compound  space group  case  theory  remark  effective mass of electrons [mₑ]
GaIn2SSe2  P3m1  shear strain of +3.6% between the [1-100] and [0001] directions  rev-vdW-DF2  -  0.07
C7H11NO5  P-1  uniaxially strained by +2% along [010], zero transverse strain  rVV10  doubtful  7.27